DFT results

ωB97M-V//ωB97X-D3(BJ) run on gas-phase reaction HfI4 + HOSiH2OSiH2OH → Hf(OSiH2OSiH2OH)I3 + HI, second reactant: a molecular model of a pair of neighbouring silanols; surface modeled: silica (remark: not checked against measurements; the new group bends back onto the metal, which a surface may not allow) finished: ΔrH(298 K) = -77.2 kJ/mol, Gibbs free energy of reaction at 100 °C and 1 bar = -63.7 kJ/mol, Gibbs free energy of reaction at 200 °C and 1 bar = -60.5 kJ/mol, Gibbs free energy of reaction at 300 °C and 1 bar = -57.5 kJ/mol, Gibbs free energy of reaction at 400 °C and 1 bar = -54.7 kJ/mol
ωB97M-V//PBE0-D3(BJ) run on gas-phase reaction Zr(NMe2)3(OtBu) → Zr(NMe2)3(OH) + Me2C=CH2 (remark: not checked against measurements) finished: ΔH_rxn at 298 K = 73.4 kJ/mol, reaction free energy at 298 K and 1 bar = 12 kJ/mol, reaction free energy at 500 K and 1 bar = -32 kJ/mol, reaction free energy at 700 K and 1 bar = -77 kJ/mol
optB88-vdW//PBE0-D3(BJ) run on the gas-phase reaction Al(N(CH3)2)(CH3)2 → AlH(CH3)2 + CH3NCH2 (remark: the same calculation in ωB97M-V missed its lab check) finished: ΔrH(298 K) = 178.1 kJ/mol
CCSD(T)//PBE0-D3(BJ) run on gas-phase reaction InH2(NiPr2) → InH2(NHiPr) + propene (remark: not checked against measurements) finished: ΔH_rxn at 298 K = 65.1 kJ/mol
r²SCAN-D4//ωB97X-D3(BJ) run on the gas-phase oxidative addition Ru(CH2CHCHCH2)(CO)2 + HI → RuH(CH2CHCHCH2)I(CO)2 (remark: the same calculation in ωB97M-V missed its lab check on transition metals' reaction enthalpies; a species has a lower, rearranged form; the path may end in a higher isomer of the product) finished: ΔrH(298 K) = -139.3 kJ/mol
ωB97M(2)//PBE0-D3(BJ) run on gas-phase reaction GaEt3 + NH3 → GaEt2(NH2) + C2H6 (remark: not checked against measurements) finished: ΔH_rxn at 298 K = -73.0 kJ/mol
PBE0-D3(BJ) run on gas-phase reaction SeHEt → Se + C2H6 (remark: not checked against measurements) finished: ΔH_rxn at 298 K = 160.3 kJ/mol, entropy change of the reaction at 298 K and 1 bar = 100 J/(mol K)
ωB97M-V//ωB97X-D3(BJ) run on the gas-phase reaction HfCpCl3 + Si(OOH)(OSiH3)3 → Hf(OOSi(OSiH3)3)CpCl2 + HCl, second reactant: a molecular model of a hydroperoxide; surface modeled: silica (remark: not checked against measurements; the new group bends back onto the metal, which a surface may not allow) finished: ΔrH(298 K) = -20.8 kJ/mol, Gibbs free energy of reaction at 100 °C and 1 bar = 8.7 kJ/mol, Gibbs free energy of reaction at 200 °C and 1 bar = 16.8 kJ/mol, Gibbs free energy of reaction at 300 °C and 1 bar = 24.7 kJ/mol, Gibbs free energy of reaction at 400 °C and 1 bar = 32.7 kJ/mol